Q: What does RPBE-D3//r2SCAN+rVV10 give for H2O adsorbed on fluorinated β-Ga2O3(010), with 2.9 terminal F and 8.7 bridging F per nm² (coverage 0.73 per nm², intact) (remark: not checked against measurements; the surface is metastable, as it has a lower form)?
A: The adsorption energy, defined as E(adsorbate/surface) − E(surface) − E(free adsorbate) is -1.25 eV.